Computed values

r²SCAN run on Ga2Pt4HfY (#187) finished: permittivity at 633 nm (ε1) = 1.4, permittivity at 633 nm (ε2) = 14
r²SCAN run on GaAg2La3 (#164) finished: theoretical band gap = 0.00 eV
r2SCAN+rVV10 run on C14H20Cl2N4O4 (#2) finished: electron density of states mass = 13 m_e, effective density of conduction states at 300 K = 1.2e+21 per cm³, distance to the next conduction band = 1.18 eV, hole mass = 15 m_e, hole density of states mass = 12 m_e, effective density of valence states at 300 K = 1e+21 per cm³
r²SCAN run on InZn2Pd4Zr (#123) finished: permittivity at 633 nm (ε1) = 1.9, permittivity at 633 nm (ε2) = 11
r2SCAN+rVV10 run on CdSe (#176) finished: electrons per atom (filled shells, Cd 4d) = 10, band centre from the valence band top (filled shells, Cd 4d) = -7.81 eV, electrons per atom (filled shells, Se 4p) = 5.2, band centre from the valence band top (filled shells, Se 4p) = -1.80 eV
r²SCAN run on Ga2AgLa (#62) finished: states at the Fermi level per eV per atom of its element (La 5d) = 0.17, states at the Fermi level per eV per atom of its element (La 4f) = 0.029, states at the Fermi level per eV per atom of its element (Ag 4d) = 0.009, states at the Fermi level per eV per atom of its element (Ga 4s) = 0.017, states at the Fermi level per eV per atom of its element (Ga 4p) = 0.057
r2SCAN+rVV10 run on RuK2ONBr5 (#62) finished: bulk modulus = 18 GPa
r2SCAN+U run on VMg2O3 (#164) finished: elastic constant (C11) = 323 GPa, elastic constant (C12) = 85.9 GPa, elastic constant (C13) = 95.1 GPa, elastic constant (C33) = 354 GPa, elastic constant (C44) = 135 GPa, elastic constant (C14) = 2.5 GPa
r2SCAN+rVV10 run on C10H16Cl2Si2 (P21/c) finished: energy of formation = -0.26 eV per atom
r²SCAN run on C15b Ni5Zr finished: field gradient Vzz (Zr) = 0.00 ×10²¹ V/m²
r²SCAN run on AgPd2Y2 (#127) finished: plasma frequency = 3.81 eV, rms Fermi velocity = 4.51 ×10⁵ m/s, resistivity times mean free path = 17.5 ×10⁻¹⁶ Ω m², lowest plasma frequency = 3.79 eV, highest plasma frequency = 3.84 eV, resistivity times mean free path along best axis = 16.1 ×10⁻¹⁶ Ω m²
r²SCAN run on InAgHf2 (#123) finished: resistivity times mean free path along worst axis = 19.0 ×10⁻¹⁶ Ω m²
r2SCAN+rVV10 run on Sc3YTe6 (#11) finished: volume = 29.0 Å³ per atom
r²SCAN run on Al3Ni4Ti (#123) finished: mean Bader basin volume (Ti) = 9.1 Å³, mean Bader basin volume (Ni) = 17.2 Å³, mean Bader basin volume (Al) = 6.5 Å³
r²SCAN run on Ir5Sr2B4 (#69) finished: unscreened plasma energy of free electrons = 3.44 eV, least unscreened plasma energy over polarisations = 3.24 eV, lowest plasmon = 15.18 eV, sunlight absorbed by an opaque piece = 52 %, daylight through a 10 nm film = 24 %, width of hyperbolic range = 0.00 eV
r²SCAN run on TaHf3Sc2N6 (#12) finished: permittivity at 633 nm (ε1) = -14, permittivity at 633 nm (ε2) = 3.4
r2SCAN+SOC run on β-BaP2O6 finished: valence spin splitting = 0.00 meV, conduction spin splitting = 0.00 meV
r2SCAN+rVV10 run on SeS (Fddd) finished: field gradient Vzz (Se) = -62.4 ×10²¹ V/m², field gradient's asymmetry (Se) = 0.48, field gradient Vzz (S) = -25.2 ×10²¹ V/m², field gradient's asymmetry (S) = 0.61, quadrupole coupling size (S) = 42.3 MHz, highest NQR line (S) = 22.4 MHz
r²SCAN run on Cr2Mn3Al (P4/mmm) finished: site moments (Cr) = -2.91 μB, site moments (Al) = -0.09 μB
r2SCAN+rVV10 run on C12H14CuN4O5 (#5) finished: theoretical least direct gap = 1.82 eV
r²SCAN run on BaPt2Ga2 (P21/c) (remark: metallic, and in good metals electrons carry most of the heat) finished: bulk over shear modulus = 3.38, longitudinal sound speed = 3.37 km/s, transverse sound speed = 1.55 km/s, mean sound speed = 1.75 km/s, Debye temperature = 183 K, minimum lattice thermal conductivity = 0.45 W/(m K)
r2SCAN+rVV10 run on HgC4N2H4Br2 (#12) finished: hole density of states mass = 3.1 m_e, effective density of valence states at 300 K = 1.4e+20 per cm³, distance to the next valence band = 0.25 eV
r²SCAN run on Sc3GeTe2 (C2/c) finished: absorption of a small sphere in water (400 to 700 nm) = 14 μm²/μm³, absorption of a small sphere in water (700 to 1350 nm) = 5.9 μm²/μm³
r²SCAN run on Pr5Ge3C (#193) finished: colour CIELAB (L*) = 72, colour CIELAB (a*) = -2, colour CIELAB (b*) = 4, colour CIELAB (C*) = 4